DFT results

At the GFN1-xTB (tight binding) level, WMoS4 (space group No. 164) (remark: doubtful: it relaxed to a cell whose proportions differ from the given one's by over 8%) shows a volume per atom of 17 Å^3/atom.
According to r²SCAN, IrPtGeSi (space group No. 6) has a theoretical band-gap energy of 0.0 eV.
According to MACE-MPA-0 (machine-learned potential), rock-salt PbSe (space group No. 225) has a bulk modulus B0 of 44 GPa. As measured, it has a bulk modulus of 50 GPa.
According to PBEsol, Ag2NiSn (space group Pm) (+0.75% biaxial strain in the (001) plane) has a volume per atom of 16 Å^3/atom.
At the r²SCAN level, Pb2BiTaO6 (space group No. 148) shows a theoretical minimum direct band gap of 2.303 eV.
According to revPBE, a sheet of MnCl2 (on the lattice of CoCl2) has a valence band maximum below the vacuum level of 6.2 eV.
According to vdW-DF-cx, ThP2C (space group No. 166) (on the lattice of ThB2C) has a density of electronic states g(E) within roughly 0.4 eV on either side of the Fermi level of 0.394 states/eV per atom.
At the PBEsol level, Cd3HgS2Se2 (space group No. 25) (-1.5% biaxial strain in the (100) plane) (remark: doubtful: the gap is so narrow that the bands may be inverted) shows a me* of 0.04 mₑ.